Calculated properties

- monoclinic Li$_2$PoS$_3$ in No. 14: r2SCAN first-neighbor distance r(Po–S) 2.46 Å, first-neighbor distance r(Li–S) 2.52 Å
- tetragonal ScPd$_3$In$_2$ in No. 123: r2SCAN ρλ figure of merit along the worst transport axis 12.1 ×10⁻¹⁶ Ω m²